With GGA-PBEsol, we obtain for the (101) surface of TiNiSi4 (P4/mmm) (6.3 Å film) a surface energy of 1.5 J/m². Calculations on the (110) surface of cubic magnesium telluride (No. 216) (11.5 Å film) with rSCAN (remark: doubtful: it includes the strain energy of another functional's geometry) yield a surface energy of 0.4 J/m². With GGA-PBE, we obtain for the (11-20) surface of ZrNbN2 (P-6m2) (6.1 Å film) a surface energy of 2.3 J/m². With GGA-PBE, we obtain for the (010) surface of orthorhombic Ta3CN2 (No. 40) (4.5 Å film) (remark: doubtful: it includes the strain energy of another functional's geometry) a surface energy of 3.6 J/m². Calculations on the (010) surface of TiTaAl6 (C2/m) (7.6 Å film) with GGA-PBE (remark: doubtful: it includes the strain energy of another functional's geometry) yield a surface energy of 2.0 J/m². With GGA-PBE, we obtain for the (11-20) surface of Pb2CGe (R3m) (4.1 Å film) a surface energy of 0.4 J/m². With GGA-PBE, we obtain for the (110) surface of coloradoite (mercury telluride) (9.4 Å film) a surface energy of 0.1 J/m². Calculations on the (010) surface of orthorhombic Pd4Au3Ag2In3 (No. 44) (18.9 Å film) with GGA-PBE yield a surface energy of 0.9 J/m². With r²SCAN+D3(BJ), we obtain for the (010) surface of monoclinic ordered Ga1.5Al0.5NP (No. 8) (8.8 Å film) (remark: doubtful: it includes the strain energy of another functional's geometry) a surface energy of 1.1 J/m². Calculations on the (11-20) surface of hexagonal In2Bi (No. 187) (10.9 Å film) with GGA-PBE yield a surface energy of 0.3 J/m². Calculations on the (11-20) surface of ScNbC2 (R-3m) (4.8 Å film) with r²SCAN yield a surface energy of 3.4 J/m². With SevenNet-0+D3(BJ) (machine-learned potential), we obtain for the (001) surface of ZrOS (P213) (8.5 Å film) a surface energy of 1.6 J/m². With PET-OMat-S (machine-learned potential), we obtain for the (100) surface of Ti2Co4AgAl (Cmmm) (9.1 Å film) a surface energy of 2.1 J/m². With vdW-DF-cx, we obtain for the (010) surface of monoclinic CsGaSe3 (No. 14) (6.4 Å film) (remark: doubtful: it includes the strain energy of another functional's geometry) a surface energy of 0.2 J/m². Calculations on the (11-20) surface of rhombohedral ordered Zn0.5Hg0.5S0.5Te0.5 (No. 160) (8.6 Å film) with Stillinger-Weber (force field) yield a surface energy of 0.7 J/m². With CHGNet 0.3.0 (machine-learned potential), we obtain for the (111) surface of cubic Rb2OsBr6 (No. 225) (6.0 Å film) a surface energy of 0.0 J/m². Calculations on the (11-20) surface of WC-type tantalum carbide (No. 187) (7.6 Å film) with MACE-MPA-0 (machine-learned potential) yield a surface energy of 2.3 J/m². As measured, TaC (phase not stated) has a mean surface energy of 1.29 J/m² (1373 K). With DFT-LDA, we obtain for the (11-20) surface of AlBN2 (P3m1) (7.1 Å film) (remark: doubtful: it includes the strain energy of another functional's geometry) a surface energy of 1.3 J/m². Calculations on the (010) surface of orthorhombic ordered Mg0.5Zn0.5O (No. 26) (11.2 Å film) with rigid-ion Morse (force field) yield a surface energy of 1.2 J/m². With MEAM (force field), we obtain for the (11-20) surface of MgAl7 (R-3m) (4.3 Å film) a surface energy of 0.8 J/m². With SevenNet-0 (machine-learned potential), we obtain for the (010) surface of Ga2AlAs3 (Imm2) (18.1 Å film) a surface energy of 0.5 J/m². With GGA-PBE, we obtain for the (110) surface of zincblende boron phosphide (6.4 Å film) (remark: doubtful: it includes the strain energy of another functional's geometry) a surface energy of 1.9 J/m². With EAM (force field), we obtain for the (010) surface of orthorhombic FeCoNi (No. 44) (8.7 Å film) a surface energy of 1.8 J/m². Calculations on the (001) surface of monoclinic PtPdSe4 (No. 14) (5.9 Å film) with GGA-PBEsol yield a surface energy of 0.4 J/m². Calculations on the (11-20) surface of hexagonal IrAl3 (No. 194) (6.4 Å film) with GGA-PBEsol (remark: doubtful: it includes the strain energy of another functional's geometry) yield a surface energy of 1.5 J/m². Calculations on the (0001) surface of 4H-Cu (P63/mmc) (4.1 Å film) with EAM (force field) yield a surface energy of 1.2 J/m². When Cu (fcc, Fm-3m) is measured, the mean surface energy is 1.7 J/m². Calculations on the (010) surface of monoclinic Si4CGe3 (No. 8) (7.3 Å film) with GGA-PBEsol (remark: doubtful: it includes the strain energy of another functional's geometry) yield a surface energy of 1.0 J/m². With PBEsol+U, we obtain for the (010) surface of orthorhombic lithium metatitanate (No. 71) (5.9 Å film) (remark: doubtful: it includes the strain energy of another functional's geometry) a surface energy of 1.0 J/m². With MACE-MPA-0 (machine-learned potential), we obtain for the (010) surface of TaWSi4 (Cmmm) (4.0 Å film) a surface energy of 2.1 J/m². With GGA-PBE, we obtain for the (110) surface of tetragonal ordered Na0.5Li0.5Cl (No. 123) (13.4 Å film) (remark: doubtful: it includes the strain energy of another functional's geometry) a surface energy of 0.1 J/m². Calculations on the (010) surface of pyrite palladium diselenide (6.4 Å film) with GGA-PBE (remark: doubtful: it includes the strain energy of another functional's geometry) yield a surface energy of 0.1 J/m². With GGA-PBEsol, we obtain for the (100) surface of tetragonal LaRhSi3 (No. 107) (10.6 Å film) a surface energy of 1.3 J/m².